1. PdLuLiGe (space group F4̄3m, no. 216), neutral vacant Ge site, 32-atom cell, from the pure elements: SOGGA formation energy 3.9 eV